Computed values

At the r2SCAN+rVV10 with HSE06 band edges level, the MgTe (11-20)/K₂S (110) interface shows a VBM of MgTe relative to K₂S of -0.05 eV and a CBM of MgTe relative to K₂S of -0.29 eV.

According to r2SCAN+rVV10 with HSE06 band edges, the Ge₂As₂Te₅ (0001)/SiO₂ (001) (P4₁2₁2) interface has a VBM of Ge₂As₂Te₅ relative to SiO₂ of 3.74 eV and a CBM of Ge₂As₂Te₅ relative to SiO₂ of -3.36 eV.

At the r2SCAN+rVV10 level, TiSi (110)/CoSb₃ (110) shows a shortest interfacial contact distance of 2.21 angstrom.

At the r2SCAN+rVV10 level, ZrS (001)/HfRu (100) shows an ideal work of separation of 2.41 J/m², a shortest interfacial contact distance of 2.32 angstrom and a work function difference (ZrS minus HfRu) of -0.53 eV.

At the r2SCAN+rVV10 level, HfRu (110)/NaMgF₃ (001) (remark: this method failed a lab check: work of separation) shows an ideal work of separation of 1.20 J/m².

According to r2SCAN+rVV10 with HSE06 band edges, the Pr₂O₂Se (01-11)/AgLaOS (103) interface (remark: 4f levels left out) has a VBM of Pr₂O₂Se relative to AgLaOS of 0.23 eV and a CBM of Pr₂O₂Se relative to AgLaOS of 0.84 eV.

At the r2SCAN+rVV10 with HSE06 band edges level, Pm-3m CoAl(111) on Pnma CaH2(001) (remark: this method failed a lab check: a barrier's change between two metals on one substrate) shows an n-type barrier height of 1.29 eV and a p-type barrier height of 2.84 eV.

At the r2SCAN+rVV10 with HSE06 band edges level, Fm-3m HfO2(111) on I41/amd NbBO4(100) shows a VBM of HfO₂ relative to NbBO₄ of 0.26 eV and a CBM of HfO₂ relative to NbBO₄ of 1.38 eV.

According to r2SCAN+rVV10, Cu₃Sn (100)/CuGaTe₂ (110) (remark: this method failed a lab check: work of separation) has an ideal work of separation of 0.81 J/m².

At the r2SCAN+rVV10 with HSE06 band edges level, RuAl (110)/NaF (110) (rock salt structure) shows an n-type barrier height of 3.07 eV.

At the r2SCAN+rVV10 level, La₂TiO₅ (001)/InS (100) shows an ideal work of separation of 1.34 J/m², a shortest interfacial contact distance of 2.06 angstrom and a dipole-induced potential shift at the interface of -2.88 eV.

According to dielectric-dependent PBE0, the interface between a-Si₀.₅Ta₀.₅O₁.₉₃N₀.₂₁ and 4H-SiC (remark: a learned potential made the glass) has a calculated Eg (insulator) of 6.152 eV.

At the HSE06 + SOC level, the In₀.₆₂₅Al₀.₃₇₅As₀.₃₇₅Sb₀.₆₂₅–GaSb heterointerface, (001) orientation, at the in-plane lattice constant of GaSb shows a CBM of GaSb relative to In₀.₆₂₅Al₀.₃₇₅As₀.₃₇₅Sb₀.₆₂₅ of 0.140 eV, a VBM of In₀.₆₂₅Al₀.₃₇₅As₀.₃₇₅Sb₀.₆₂₅ relative to GaSb of -0.259 eV, a calculated bandgap of In₀.₆₂₅Al₀.₃₇₅As₀.₃₇₅Sb₀.₆₂₅ of 0.709 eV and a calculated bandgap of GaSb of 0.589 eV.

At the dielectric-dependent PBE0 level, the interface between a-Ti₂Y₂O₇ and Si (remark: a learned potential made the glass; this method failed its lab check) shows a calculated Eg (insulator) of 5.221 eV.

At the r2SCAN+rVV10 level, MoSi₂ (110)/BaCu₂S₂ (001) (remark: this method failed a lab check: work of separation) shows an ideal work of separation of 2.12 J/m².

According to DFT (r2SCAN), the Sc₃RuC₄/3C-SiC (100) metal-semiconductor junction has an interfacial energy γ of 1.52 J/m².